Q: What does r2SCAN molecular dynamics give for the recoil ejection of N from the surface of initially bare Mo(110), then modified (added N: 14.3 per nm²) (kick along the outward normal to the N atom, which has 2 N-Mo bonds to the surface and is outermost, 0.84 nm² cell at 0 K, one trajectory after a recoil of 8.372 eV)?
A: The rise of the N (at 68.85 fs) is 3.54 Å.